Task: estimate the MACE-MPA-0+D3(BJ) (machine-learned potential) result for zinc cadmium mercury sulfide (ZnCd4HgS6) [Pm].
Answer: formation energy from the elements -0.62 eV per atom

Task: estimate the DFT (LDA) result for a neutral Mo antisite on the Te site (next to 3 Mo) in WMoSe2Te2 [P3m1] (calculated in a cell of 24 atoms).
Answer: net μ_spin per cell 2 μB and largest single-site spin moment (m_max) 1.126 μB

Task: estimate the DFT (LDA) result for Cs8Mg4Sb3AsI4 [P1].
Answer: volumetric mass density 4.117 g/cm³, mean nearest-neighbour (NN) spacing 3.123 Å, a-axis lattice constant 9.188 Å, unit-cell edge length b 9.339 Å, lattice parameter c 10.61 Å and mean interatomic distance between arsenic and its 2 nearest neighbouring atoms 2.510 Å

Task: estimate the DFT (PBEsol) result for zinc cadmium mercury sulfide (Zn4CdHgS6) [Pm].
Answer: harmonic average of the effective mass of holes over crystal directions 0.317 mₑ and Cd5HgS6–Zn5HgS6 mixing energy (Pm endmembers as reference) 7.419 meV/atom